Computed values

- HfVSb (I4/mmm), +0.5% biaxial strain in the (110) plane: BEEF-vdW cell volume per atom 20 Å³/atom
- N2 Pt1 (Pa3̄): r²SCAN cell volume per atom 9 Å³/atom
- Rh3Zn2Sb (P-3m1), -0.8% uniaxial strain along [11-20]: r²SCAN cell volume per atom 15 Å³/atom
- Co3 O5 Sr2 (Cmmm): PBEsol (remark: doubtful) cell volume per atom 13 Å³/atom